Computed values

| Crystal | Case | Method | Remark | Trap energy E$_T$ − E$_V$ for the +2/+1 transition, with respect to the a-La$_2$O$_3$ valence band [eV] |
|---|---|---|---|---|
| oxygen-vacancy–hydrogen complex near the interface of an amorphous La$_2$O$_3$ film on amorphous SiO$_2$ | 3.1 Å deep in a-La$_2$O$_3$, measured from interface 1 | HSE06 | one site in one model; a metastable level; the passivant doesn't stay bonded at the defect; includes a wider rearrangement of the stack; its depth differs with its charge; this method missed its lab check | 2.19 |